At the GAM level, Rh2In2Sn (P-3m1) shows a density of states within about 0.2 eV of the Fermi level of 0.485 states/eV per atom. According to AM05, tetragonal Al4Ba2Si3Ge (P-4m2) has a density of states within about 0.2 eV of the Fermi level of 0.357 states/eV per atom. At the r²SCAN level, tetragonal Au2YGe2 (I4/mmm) (pressurized to 9 GPa) shows a density of states within about 0.2 eV of the Fermi level of 0.211 states/eV per atom. At the r²SCAN+rVV10 level, tetragonal InCu3 (I4/mmm) shows a density of states within about 0.2 eV of the Fermi level of 0.266 states/eV per atom and a mean Fermi velocity of 12.69 10⁵ m/s.